Calculations on MgZnO₂ [Pna2₁] with r²SCAN with independent particles and HSE06's gap yield an Abbe's number of 28.8, a polarization anisotropy of the absorption onset of 0.03 eV, a high-frequency dielectric constant ε∞ in the independent-particle approximation of 3.12, a theoretical maximum solar cell efficiency for a film 500 nm thick of 0.1 % and an abs. coeff. (589 nm) of 0.00 per μm.
Calculations on Ga₄Al₂O₉ [C2/m] with r²SCAN with independent particles and HSE06's gap yield an Abbe's number of 52.2, a polarization anisotropy of the absorption onset of 0.71 eV, a high-frequency dielectric constant ε∞ in the independent-particle approximation of 3.24, a theoretical maximum solar cell efficiency for a film 500 nm thick of 0.0 % and an abs. coeff. (589 nm) of 0.00 per μm.
With r²SCAN with independent particles and HSE06's gap, we obtain for ScO₂ [C2/m] an Abbe's number of 40.9, a polarization anisotropy of the absorption onset of 0.07 eV, a high-frequency dielectric constant ε∞ in the independent-particle approximation of 4.06, a theoretical maximum solar cell efficiency for a film 500 nm thick of 0.0 % and an abs. coeff. (589 nm) of 0.00 per μm.
Calculations on pyrochlore La₂Sn₂O₇ with r²SCAN with independent particles and HSE06's gap yield an Abbe's number of 38.3, a polarization anisotropy of the absorption onset of 0.00 eV, a high-frequency dielectric constant ε∞ in the independent-particle approximation of 3.92, a theoretical maximum solar cell efficiency for a film 500 nm thick of 0.0 % and an abs. coeff. (589 nm) of 0.00 per μm.
With r²SCAN+rVV10 with independent particles and HSE06's gap, we obtain for In₃GaO₆ [R3̄] an Abbe's number of 26.0, a polarization anisotropy of the absorption onset of 0.09 eV, a high-frequency dielectric constant ε∞ in the independent-particle approximation of 3.88, a theoretical maximum solar cell efficiency for a film 500 nm thick of 0.9 % and an abs. coeff. (589 nm) of 0.00 per μm.
Calculations on Ca₃MoO₆ [R3̄] with r²SCAN with independent particles and G0W0's gap yield an Abbe's number of 24.1, a polarization anisotropy of the absorption onset of 0.00 eV, a high-frequency dielectric constant ε∞ in the independent-particle approximation of 3.99, a theoretical maximum solar cell efficiency for a film 500 nm thick of 0.0 % and an abs. coeff. (589 nm) of 0.00 per μm.
With r²SCAN with independent particles and HSE06's gap, we obtain for alpha-Bi₂O₃ [P2₁/c] an Abbe's number of 16.9, a polarization anisotropy of the absorption onset of 0.23 eV, a high-frequency dielectric constant ε∞ in the independent-particle approximation of 5.44, a theoretical maximum solar cell efficiency for a film 500 nm thick of 0.5 % and an abs. coeff. (589 nm) of 0.00 per μm.
With r²SCAN with independent particles and HSE06's gap, we obtain for Ca3SbBO3 [P63/mmc] an Abbe's number of 8.2, a polarization anisotropy of the absorption onset of 0.01 eV, a high-frequency dielectric constant ε∞ in the independent-particle approximation of 5.06, a theoretical maximum solar cell efficiency for a film 500 nm thick of 2.4 % and an abs. coeff. (589 nm) of 0.00 per μm.
With r²SCAN with independent particles and HSE06's gap, we obtain for MgZn₃S₄ [P4̄3m] an Abbe's number of 20.6, a polarization anisotropy of the absorption onset of 0.00 eV, a high-frequency dielectric constant ε∞ in the independent-particle approximation of 4.85, a theoretical maximum solar cell efficiency for a film 500 nm thick of 0.9 % and an abs. coeff. (589 nm) of 0.00 per μm.
Calculations on Sb₂O₃ [P2₁2₁2₁] with r²SCAN with independent particles and HSE06's gap yield an Abbe's number of 15.8, a polarization anisotropy of the absorption onset of 0.06 eV, a high-frequency dielectric constant ε∞ in the independent-particle approximation of 5.17, a theoretical maximum solar cell efficiency for a film 500 nm thick of 0.8 % and an abs. coeff. (589 nm) of 0.00 per μm.
With r²SCAN with independent particles and HSE06's gap, we obtain for Ca₄Mg₃H₁₄ [P6̄2m] an Abbe's number of 19.6, a polarization anisotropy of the absorption onset of 0.20 eV, a high-frequency dielectric constant ε∞ in the independent-particle approximation of 3.78, a theoretical maximum solar cell efficiency for a film 500 nm thick of 0.0 % and an abs. coeff. (589 nm) of 0.00 per μm.
Calculations on Pb₂(BO₃)Br [P321] with r²SCAN with independent particles and HSE06's gap yield an Abbe's number of 21.1, a polarization anisotropy of the absorption onset of 0.37 eV, a high-frequency dielectric constant ε∞ in the independent-particle approximation of 3.95, a theoretical maximum solar cell efficiency for a film 500 nm thick of 0.0 % and an abs. coeff. (589 nm) of 0.00 per μm.